Simulation summary

1. InLa<sub>2</sub>CaO (P4/mmm): r2SCAN+rVV10 orbital-resolved DOS at E<sub>F</sub> for Ca 3d (eV⁻¹ per Ca atom) 0.41, orbital-resolved DOS at E<sub>F</sub> for La 5d (eV⁻¹ per La atom) 0.80, orbital-resolved DOS at E<sub>F</sub> for La 4f (eV⁻¹ per La atom) 0.081, orbital-resolved DOS at E<sub>F</sub> for In 5s (eV⁻¹ per In atom) 0.002, orbital-resolved DOS at E<sub>F</sub> for In 5p (eV⁻¹ per In atom) 0.054, orbital-resolved DOS at E<sub>F</sub> for O 2p (eV⁻¹ per O atom) 0.028
2. SnBa<sub>2</sub>AsP (P2<sub>1</sub>/m): HSE calculated VBM–CBM gap 0.44 eV
3. Ga<sub>4</sub>Co<sub>2</sub>Y<sub>3</sub> (C2/m): r²SCAN calculated VBM–CBM gap 0.00 eV
4. NpLi<sub>2</sub>Br<sub>6</sub> (P-31c): HSE calculated lowest direct bandgap 3.21 eV
5. Y2MgZn2 (P4/mbm): r²SCAN real part of the relative permittivity at 633 nm -3.9, imaginary permittivity ε″ at 633 nm 16
6. LuSc<sub>3</sub>B<sub>4</sub>O<sub>12</sub> (P-1): r²SCAN V/N 10.3 Å^3/atom
7. HfK<sub>2</sub>Se<sub>3</sub> (Cmcm): r2SCAN + spin-orbit coupling magnitude of the valence-band spin splitting 0.00 meV, α (VB spin splitting) 0.00 eV Å, spin splitting Δ<sub>CB</sub> 0.00 meV, linear spin-splitting coefficient of the conduction band 0.00 eV Å
8. MoCaO<sub>4</sub> (C2/m): r²SCAN mean Bader atomic volume of calcium 12.2 Å3, mean Bader atomic volume of molybdenum 11.3 Å3, mean Bader atomic volume of oxygen 18.8 Å3
9. NaIn(PO4)F (C2/c): r²SCAN hole effective mass along a direction 10° from [101] 2.6 m0, hole effective mass along b 4.9 m0, hole effective mass along a direction 2° from [10−1] 14 m0
10. AlY<sub>6</sub>S<sub>3</sub> (P2<sub>1</sub>/m): r2SCAN+rVV10 ΔE<sub>f</sub> -1.45 eV atom⁻¹
11. Ni<sub>3</sub>CrP<sub>4</sub> (Pm): r²SCAN V/N 12.2 Å^3/atom
12. Rh<sub>4</sub>La<sub>3</sub>Si<sub>2</sub> (C2/m): r²SCAN ε<sub>2</sub> at 0.5 eV excluding the intraband (Drude) term 45, ε<sub>2</sub> at 0.75 eV excluding the intraband (Drude) term 35, ε<sub>2</sub> at 1 eV excluding the intraband (Drude) term 28, ε<sub>2</sub> at 1.25 eV excluding the intraband (Drude) term 26, ε<sub>2</sub> at 1.5 eV excluding the intraband (Drude) term 29, ε<sub>2</sub> at 2 eV excluding the intraband (Drude) term 21